Simulation summary

Ag₃SeO₄F (space group P-43m, No. 215)
functional: GGA-PBEsol
volume per atom: 14 Å3/atom

tantalum tungsten molybdenum nitride (TaWMo₂N₄) (space group P-3m1, No. 164)
functional: LDA
volume per atom: 10 Å3/atom

chalcopyrite InGaP₂
functional: r²SCAN
volume per atom: 23 Å3/atom

Hf2Si (space group I4/mcm), +1.2% biaxial strain in the (001) plane
functional: r²SCAN
volume per atom: 19 Å3/atom

lanthanum rhodium hydride (LaRhH₆) (space group R-3m, No. 166)
functional: revM06
volume per atom: 9 Å3/atom

Sc5AlN6 (space group P2/m)
functional: MACE-MPA-0 (machine-learned potential)
volume per atom: 11 Å3/atom

Nb₄N₂SnS (space group P-6m2, No. 187)
functional: MS2
volume per atom: 15 Å3/atom

P₄Te₃ (space group R-3m, No. 166)
functional: HSE06
remark: doubtful: it relaxed to a cell whose proportions differ from the given one's by over 8%
volume per atom: 23 Å3/atom